Simulation summary

| crystal | space group | case | method | ionisation energy [eV] |
|---|---|---|---|---|
| TaLuO4 | I41/a, No. 88 | (101) face, top layer O, then Lu, from the bulk band edges | HSE06 hybrid DFT | 6.70 |
| Al6Ge5 | R-3c, No. 167 | (01-12) face, top layer Al, then Ge, from the bulk band edges | HSE06 hybrid DFT | 4.91 |
| wurtzite-derived Mg2SbN3 | Cmc21 | (110) surface, ending in MgSbN2 over MgN, from the bulk band edges | HSE06 hybrid DFT | 6.13 |
| pyrochlore Sn2Bi2O7 | - | (100) face, top layer a half layer of Bi2Sn2, then O, from the bulk band edges | HSE06 hybrid DFT | 5.96 |
| Bi6MnSe10 | R-3m | (0001) surface, ending in Se over Bi, Se, Bi, Se, Se, Bi and Se, from the bulk band edges | HSE06 hybrid DFT | 5.76 |
| MgCuLaSe3 | P21/m, No. 11 | (101) face, top layer Se, then Mg, from the bulk band edges | r2SCAN meta-GGA | 5.14 |
| B1 PbSe | - | (210) face, top layer PbSe, then PbSe, from the bulk band edges | HSE06 hybrid DFT | 4.59 |
| Zn2HgMgSe4 | I-42m, No. 121 | (001) face, top layer a half layer of Zn, then 2 Se, from the bulk band edges | HSE06 hybrid DFT | 6.07 |
| Ba2Ag2NiO2Se2 | I4/mmm | (105) surface, ending in half a plane of O over Ag, from the bulk band edges | r2SCAN meta-GGA | 4.08 |
| Ta2CaO6 | C2/m, No. 12 | (001) face, top layer a half layer of Ca, then O, from the bulk band edges | HSE06 hybrid DFT | 6.19 |
| Cd4MgS5 | I-4, No. 82 | (210) face, top layer Cd4MgS5, then Cd4MgS5, from the bulk band edges | r2SCAN+rVV10 | 6.37 |
| ScInO3 | R-3 | (10-14) surface, ending in O over 2 O, from the bulk band edges | r2SCAN meta-GGA | 7.48 |